First-principles data

[r2SCAN meta-GGA] stillwellite-type lead borophosphate: onset of strong absorption (10 per μm) = 5.514 eV, reflectance at 589 nm = 9.389 %, refractive index at 589 nm = 1.883, extinction coefficient at 589 nm = 0.000, refractive index at 193 nm = 2.389, extinction coefficient at 193 nm = 0.511
[HSE06 hybrid DFT] Ga1 Na1 Te2 [P-4m2], +0.5% isotropic strain within the (001) plane: onset of strong absorption (10 per μm) = 3.009 eV, reflectance at 589 nm = 20.52 %, refractive index at 589 nm = 2.641, extinction coefficient at 589 nm = 0.186, refractive index at 193 nm = 2.106, extinction coefficient at 193 nm = 1.938